## polar o-Hf0.5Zr0.5O2 co-doped with cation-site Sc (6.25%) and anion-site H (3.12%), stress-free, one SQS (Hf15Zr15Sc2O62H2), homogeneous switching, polar layers become spacers and spacers become polar
DFT (PBEsol) results
remark: not checked against measurements
energy of the reversed state relative to the start, with the dopants left in place: 18.9 meV per formula unit
spontaneous polarization (half the charge switched along c): 52.8 μC/cm²

## polar o-Hf0.5Zr0.5O2 co-doped with cation-site Y (6.25%) and anion-site H (3.12%), stress-free, one SQS (Hf15Zr15Y2O62H2), homogeneous switching, polar layers become spacers and spacers become polar
r2SCAN+rVV10 results
remark: not checked against measurements
energy of the reversed state relative to the start, with the dopants left in place: 24.9 meV per formula unit
spontaneous polarization (half the charge switched along c): 50.8 μC/cm²

## Pca2₁ HfO2 with an uncompensated oxygen-vacancy concentration of 3.12% of the O sublattice, (111) film at +2% biaxial strain (Hf32O62 cell), homogeneous reversal with exchange of polar and spacer layer roles
DFT-LDA results
remark: not checked against measurements
energy of the reversed state relative to the start, with the dopants left in place: 14.3 meV per formula unit
spontaneous polarization (half the charge switched along c): 53.0 μC/cm²

## polar orthorhombic (Pca21) ZrO2 with N on 1.56% of the anion sites and Cl on 1.56% of the anion sites, stress-free, Zr32O62NCl cell, uniform polarization reversal with the polar and spacer layers swapping roles
r2SCAN+rVV10 results
remark: not checked against measurements
energy of the reversed state relative to the start, with the dopants left in place: 38.8 meV per formula unit
spontaneous polarization (half the charge switched along c): 49.2 μC/cm²

## vacancy-compensated Sc-doped Pca2₁ HfO2, Sc on 12.5% of cation sites and vacancies on 3.12% of O sites, (111) layer under equibiaxial strain of 0%, one Hf28Sc4O62 special quasi-random cell, domain-wall-free switching with interchange of spacer and polar sublayers
r2SCAN meta-GGA results
remark: not checked against measurements
energy of the reversed state relative to the start, with the dopants left in place: 26.8 meV per formula unit
spontaneous polarization (half the charge switched along c): 43.6 μC/cm²